Mn/Au(111) (single adatom, B step, triangular microfacet) by transition-state theory on r2SCAN+rVV10 (remark: this method missed its lab check on barriers; the adatom is metastable, as it's lower once it enters or rearranges the surface) => k_edge per path for hopping along the step foot (T = 25 °C) 9.1e+07 s⁻¹, k_edge per path for hopping along the step foot (T = 100 °C) 6.9e+08 s⁻¹, k_edge per path for hopping along the step foot (T = 250 °C) 6.9e+09 s⁻¹, k_edge per path for hopping along the step foot (T = 400 °C) 2.5e+10 s⁻¹